[optPBE-vdW] Pt2NiIr2 (R-3m): calculated bandgap = 0.0 eV
[DD-RSH-CAM] SnCa2F8 (C2/m): calculated bandgap = 11.4 eV
[HISS] Ga2CoNb (P4/mmm), in the unit cell of VCoGa2: calculated bandgap = 0.0 eV
[DFT (LDA)] AlIrHfBa (F-43m) (remark: doubtful: the gap is so narrow that the bands may be crossed or inverted): calculated bandgap = 0.0 eV
[rSCAN] HgNiRhCd (F-43m), in the unit cell of CdRhNiIn: calculated bandgap = 0.0 eV
[DFT-HSE06] Cd4S3Te (Cm), -1.5% uniaxial strain parallel to [100]: calculated bandgap = 1.3 eV
[DFT-HSE06] SrCaMgAsBi (Cmc21): calculated bandgap = 1.3 eV
[DFT-PBEsol] Cr2Ta (Fd-3m), +2% [111] uniaxial strain, lateral dimensions fixed: calculated bandgap = 0.0 eV